Simulation summary

| Crystal | Case | Theory | Remark | Isotropic ¹¹⁵In hyperfine coupling [MHz] | Principal ¹¹⁵In hyperfine value (smallest in size) [MHz] | Principal ¹¹⁵In hyperfine value (middle in size) [MHz] | Principal ¹¹⁵In hyperfine value (largest in size) [MHz] |
|---|---|---|---|---|---|---|---|
| amorphous InGaZnO4 | In atom (neighbours O at 2.13, 2.14, 2.15, 2.16 and 2.25 Å; nearest metal In at 3.18 Å; 4.89 Å from the defect) at an O vacancy with one H 2.7 Å away (charge 0; as H on metal; the missing O was bonded to 1 In, 1 Ga and 1 Zn; the metals nearest to the vacant site are In at 2.0 Å, Zn at 2.1 Å, Zn at 2.3 Å, Zn at 3.1 Å and In at 3.2 Å) | r²SCAN | not checked against measurements; a learned potential made the glass; the structure isn't a minimum in HSE06; it may ionize in a larger cell; this method's Ga and In couplings were 30 to 70% too small in two measured radicals; the isotropic part lacks core polarization; this form is never the stable one in HSE06 | 306 | 302 | 302 | 312 |